Computed values

Crystal; Space group; Method; Remark; Result
Ca2Li2S6U; C2/m; r2SCAN; -; "electrons per atom (filled shells, U 6d) 3.0; electrons per atom (filled shells, U 5f) 2.8; band centre from the valence band top (filled shells, U 5f) -0.99 eV; electrons per atom (filled shells, S 3p) 4.8; band centre from the valence band top (filled shells, S 3p) -1.49 eV"
BaNbO8P2; C2/m; r2SCAN; -; formation energy -2.80 eV per atom
Ba5F2N4Ti; Amm2; r2SCAN; -; "bulk over shear modulus 3.05; longitudinal sound speed 4.01 km/s; transverse sound speed 1.92 km/s; mean sound speed 2.15 km/s; Debye temperature 232 K; minimum lattice thermal conductivity 0.57 W/(m K)"
Na3NiRh3S8; R-3m; r2SCAN; -; "electrons per atom (filled shells, Ni 3d) 8.5; band centre from the valence band top (filled shells, Ni 3d) -2.66 eV; electrons per atom (filled shells, Rh 4d) 7.8; band centre from the valence band top (filled shells, Rh 4d) -2.42 eV; electrons per atom (filled shells, S 3p) 4.6; band centre from the valence band top (filled shells, S 3p) -3.22 eV"
Ce2Li3S6U; C2/m; r2SCAN; -; volume 22.3 Å³ per atom
TiCoSi; P-62m; r2SCAN; -; "wavelength (dip in reflectance) 480 nm; reflectance (dip in reflectance) 52 %"
AgCLa2Rh; P4/mmm; r2SCAN; -; "reflectance (450 nm) 48 %; reflectance (550 nm) 58 %; reflectance (633 nm) 55 %; reflectance (650 nm) 54 %"
GeLa5S4; I4/m; r2SCAN+rVV10; -; "unscreened plasma energy of free electrons 4.22 eV; least unscreened plasma energy over polarisations 4.03 eV; lowest plasmon 11.99 eV; sunlight absorbed by an opaque piece 56 %; daylight through a 10 nm film 60 %; width of hyperbolic range 0.00 eV"
Ag4MgSn; C2/m; r2SCAN; -; states at the Fermi level 0.25 per eV per atom
CMnSc2Sn; P4/mmm; r2SCAN; -; "colour CIELAB (L*) 72; colour CIELAB (a*) 1; colour CIELAB (b*) -2; colour CIELAB (C*) 3"
Ga3Ir4Sc; P4/mmm; r2SCAN; -; resistivity times mean free path along worst axis 32.2 ×10⁻¹⁶ Ω m²
Cu3GaLa2; Fmmm; r2SCAN; elastically unstable; "elastic constant (C11) 66.7 GPa; elastic constant (C12) 43.4 GPa; elastic constant (C13) 55.8 GPa; elastic constant (C22) 96.6 GPa; elastic constant (C23) 75.9 GPa; elastic constant (C33) 101 GPa"